DFT results

Q: What does optB86b-vdW on r2SCAN geometries give for an interstitial tantalum atom (Ta_i) in rhodium monosilicide [Pnma] (remark: not checked against measurements; it pushes an atom of Rh off its site)?
A: The solution energy of Ta relative to bulk Ta is 3.61 eV.

Q: What does RPBE on rescaled r2SCAN geometries give for an interstitial fluorine atom (F_i) in pentatitanium trisilicide [P63/mcm] (most stable site, F next to 6 Ti, F taken from F2 gas) (remark: not checked against measurements)?
A: The dissolution energy neglecting zero-point vibrations is -3.43 eV and the E_sol incl. r2SCAN ZPE is -3.41 eV.

Q: What does r2SCAN+rVV10 give for one He atom in amorphous GeSe network (at one cell's lowest site, centred 2.89 Å from the nearest atom of the undisturbed glass, closest contact He to Se 2.93 Å) (remark: not checked against measurements; a learned potential made the glass)?
A: The incorporation energy relative to the isolated gas species (negative if bound) is 0.07 eV and the ZPE correction to the solution energy is 0.03 eV.

Q: What does optB86b-vdW on r2SCAN geometries give for an osmium-on-aluminum substitution (Os_Al) in copper dialuminide [I4/mcm] (rich limits set by the pure elements or spontaneous vacancies, ignoring other compounds) (remark: not checked against measurements)?
A: The solution energy of Os under Cu-rich conditions, relative to bulk Os is 0.60 eV and the solution energy of Os under Al-rich conditions, relative to bulk Os is 0.84 eV.

Task: estimate the PBEsol on r2SCAN geometries result for interstitial Sn in TaN [P-6m2] (remark: not checked against measurements; it pushes an atom of N off its site).
Answer: solution energy of Sn relative to bulk Sn 14.71 eV

Q: What does r2SCAN give for a substitutional rhodium impurity (Rh_Ag) in metallic silver [Fm-3m] (remark: not checked against measurements)?
A: The solution energy of Rh relative to bulk Rh is 0.58 eV.

Task: estimate the RPBE on r2SCAN geometries result for an interstitial chromium atom (Cr_i) in dipalladium silicide [P-62m] (remark: not checked against measurements).
Answer: solution energy of Cr relative to bulk Cr 1.21 eV

Q: What does RPBE on r2SCAN geometries give for a potassium-on-tungsten substitution (K_W) in tungsten silicide [I4/mmm] (remark: not checked against measurements; may not be converged with the cell's size)?
A: The solution energy of K relative to bulk K and bulk W is 7.89 eV.

Task: estimate the r2SCAN result for a substitutional iridium impurity (Ir_Ru) in elemental ruthenium [P63/mmc] (remark: not checked against measurements).
Answer: solution energy of Ir relative to bulk Ir -0.26 eV

Q: What does r2SCAN give for the V_Al–B complex in AlTiN2 [I41/amd] (B next to 3 N, one Ti atom moved from its own site to a site of Al, including the vacancy's formation, B taken from α-rhombohedral B, removed Al referred to the pure element) (remark: not checked against measurements)?
A: The dissolution energy neglecting zero-point vibrations is 2.67 eV.

Q: What does r2SCAN give for an Y atom inserted into amorphous Si3N4 (charge +1, Fermi level at mid-gap, mean over cells' lowest sites) (remark: not checked against measurements; a learned potential made the glass; the guest binds to a flaw of the glass in some cells; the glass settled further in some cells)?
A: The solution energy relative to bulk Y is -1.95 eV.

Q: What does RPBE on r2SCAN geometries give for a bismuth-on-nitrogen substitution (Bi_N) in niobium(III) nitride [P-6m2] (rich limits set by the pure elements or spontaneous vacancies, ignoring other compounds) (remark: not checked against measurements)?
A: The solution energy of Bi under Nb-rich conditions, relative to bulk Bi is 9.78 eV and the solution energy of Bi under N-rich conditions, relative to bulk Bi is 11.69 eV.

Task: estimate the HSE06 on r2SCAN geometries result for an extra Mo atom in amorphous Hf2Si2O5N2 (charge +5, Fermi level at mid-gap, mean over cells' lowest sites) (remark: not checked against measurements; a learned potential made the glass).
Answer: solution energy relative to a free Mo atom -0.77 eV

Task: estimate the PBEsol on r2SCAN geometries result for an Ir atom inserted into amorphous Si4O5N2 (charge 0, mean over cells' lowest sites) (remark: not checked against measurements; a learned potential made the glass).
Answer: solution energy relative to bulk Ir 2.90 eV and solution energy relative to a free Ir atom -5.48 eV

Q: What does PBEsol on r2SCAN geometries give for an Rh atom inserted into amorphous La2O3 (charge 0, mean over cells' lowest sites) (remark: not checked against measurements; a learned potential made the glass; the glass settled further in some cells; an electronic state is unsure)?
A: The solution energy relative to bulk Rh is 1.95 eV and the solution energy relative to a free Rh atom is -4.72 eV.

Q: What does r2SCAN+rVV10 on rescaled r2SCAN geometries give for the V_N–F complex in Ti2CN [I41/amd] (F next to 6 Ti, including the vacancy's formation, F taken from F2 gas, removed N referred to the pure element) (remark: not checked against measurements)?
A: The dissolution energy neglecting zero-point vibrations is -0.97 eV and the E_sol incl. r2SCAN ZPE is -0.95 eV.

Q: What does PBEsol on r2SCAN geometries give for a zinc-on-aluminum substitution (Zn_Al) in AlIr [Pm-3m] (remark: not checked against measurements)?
A: The solution energy of Zn relative to bulk Zn and bulk Al is 0.87 eV.

Task: estimate the PBEsol on r2SCAN geometries result for a zinc-on-carbon substitution (Zn_C) in columbium carbide [Fm-3m] (remark: not checked against measurements; the ideal crystal is unstable in this method).
Answer: defect formation energy of dissolved Zn, carbon chemical potential from diamond, Zn from its bulk 3.12 eV

Task: estimate the r2SCAN result for Bi on Al's site in AuAl2 [Fm-3m] (remark: not checked against measurements).
Answer: solution energy of Bi relative to bulk Bi and bulk Al 1.99 eV

Q: What does PBEsol on r2SCAN geometries give for a palladium-on-nitrogen substitution (Pd_N) in vanadium(III) nitride [P-6m2] (rich limits set by the pure elements or spontaneous vacancies, ignoring other compounds) (remark: not checked against measurements)?
A: The solution energy of Pd under V-rich conditions, relative to bulk Pd is 7.24 eV and the solution energy of Pd under N-rich conditions, relative to bulk Pd is 10.00 eV.

Task: estimate the HSE06 on r2SCAN geometries result for an Ir atom inserted into amorphous La2Si2O7 (charge +3, Fermi level at mid-gap, mean over cells' lowest sites) (remark: not checked against measurements; a learned potential made the glass).
Answer: solution energy relative to a free Ir atom -2.34 eV

Q: What does PBEsol on r2SCAN geometries give for a vanadium-on-nickel substitution in nickel monosilicide [Pnma] (rich limits set by the pure elements or spontaneous vacancies, ignoring other compounds) (remark: not checked against measurements)?
A: The solution energy of V under Ni-rich conditions, relative to bulk V is 1.36 eV and the solution energy of V under Si-rich conditions, relative to bulk V is 0.17 eV.

Q: What does r2SCAN give for an antimony-on-molybdenum substitution (Sb_Mo) in dimolybdenum nitride [I41/amd] (remark: not checked against measurements; the host's order may not be its lowest; the perfect host can distort, which makes this less sure; the ideal crystal is unstable in this method)?
A: The solution energy of Sb relative to bulk Sb and bulk Mo is 2.86 eV.

Q: What does PBEsol on rescaled r2SCAN geometries give for N trapped at a vacancy of C in TiC [Fm-3m] (N next to 6 Ti, including the vacancy's formation, N taken from NH3 with release of H2, removed C referred to the pure element) (remark: not checked against measurements)?
A: The dissolution energy neglecting zero-point vibrations is -1.12 eV and the E_sol incl. r2SCAN ZPE is -1.53 eV.

Task: estimate the PBEsol on r2SCAN geometries result for a scandium-on-vanadium substitution (Sc_V) in vanadium aluminium carbide [P63/mmc] (remark: not checked against measurements).
Answer: solution energy of Sc relative to bulk Sc and bulk V 0.53 eV

Q: What does rev-vdW-DF2 on r2SCAN+rVV10 geometries give for one He atom in amorphous Hf2Si2O5N2 network (at one cell's lowest site, centred 2.55 Å from the nearest atom of the undisturbed glass, closest contact He to O 2.59 Å) (remark: not checked against measurements; a learned potential made the glass; a structure isn't fully relaxed)?
A: The incorporation energy relative to the isolated gas species (negative if bound) is 0.09 eV.

Q: What does r2SCAN give for a zirconium-on-tungsten substitution (Zr_W) in tungsten mononitride [Pm-3m] (rich limits set by the pure elements or spontaneous vacancies, ignoring other compounds) (remark: not checked against measurements)?
A: The solution energy of Zr under W-rich conditions, relative to bulk Zr is -0.87 eV and the solution energy of Zr under N-rich conditions, relative to bulk Zr is -1.83 eV.

Q: What does r2SCAN give for a chromium-on-aluminum substitution (Cr_Al) in rhodium aluminide [Pm-3m] (remark: not checked against measurements)?
A: The solution energy of Cr relative to bulk Cr and bulk Al is 1.85 eV.

Q: What does optB86b-vdW on r2SCAN geometries give for V on Ta's site in TaB2 [P6/mmm] (remark: not checked against measurements)?
A: The solution energy of V relative to bulk V and bulk Ta is -0.21 eV.

Q: What does RPBE on r2SCAN geometries give for a rhenium-on-ruthenium substitution (Re_Ru) in TiRu [Pm-3m] (rich limits set by the pure elements or spontaneous vacancies, ignoring other compounds) (remark: not checked against measurements)?
A: The solution energy of Re under Ru-rich conditions, relative to bulk Re is 0.48 eV and the solution energy of Re under Ti-rich conditions, relative to bulk Re is -1.00 eV.

Task: estimate the RPBE on r2SCAN geometries result for an interstitial rhodium atom (Rh_i) in molybdenum monocarbide [P-6m2] (remark: not checked against measurements; it pushes an atom of C off its site).
Answer: solution energy of Rh relative to bulk Rh 8.67 eV

Task: estimate the optB86b-vdW on r2SCAN geometries result for a germanium-on-hafnium substitution (Ge_Hf) in hafnium(IV) carbide [Fm-3m] (remark: not checked against measurements).
Answer: solution energy of Ge relative to bulk Ge and bulk Hf 6.61 eV